{"compound": "Ba2 Cu3 O7 Y1", "space_group": "Pmmm", "method": "r2SCAN", "rms atomic displacement of barium per Cartesian direction at 0 K [Å]": 0.035, "rms atomic displacement of yttrium per Cartesian direction at 0 K [Å]": 0.036, "rms atomic displacement of copper per Cartesian direction at 0 K [Å]": 0.039, "rms atomic displacement of oxygen per Cartesian direction at 0 K [Å]": 0.061}
{"compound": "Fr1 H5 K4", "space_group": "C2/m", "method": "r2SCAN+rVV10", "rms atomic displacement of francium per Cartesian direction at 0 K [Å]": 0.048, "rms atomic displacement of potassium per Cartesian direction at 0 K [Å]": 0.070, "rms atomic displacement of hydrogen per Cartesian direction at 0 K [Å]": 0.175}
{"compound": "B2 Na3 O6 Sc1", "space_group": "P2₁/c", "method": "r2SCAN", "rms atomic displacement of sodium per Cartesian direction at 0 K [Å]": 0.069, "rms atomic displacement of scandium per Cartesian direction at 0 K [Å]": 0.042, "rms atomic displacement of boron per Cartesian direction at 0 K [Å]": 0.053, "rms atomic displacement of oxygen per Cartesian direction at 0 K [Å]": 0.063}
{"compound": "AlTaO4", "space_group": "I41/a", "method": "r2SCAN", "rms atomic displacement of aluminum per Cartesian direction at 0 K [Å]": 0.043, "rms atomic displacement of tantalum per Cartesian direction at 0 K [Å]": 0.026, "rms atomic displacement of oxygen per Cartesian direction at 0 K [Å]": 0.051}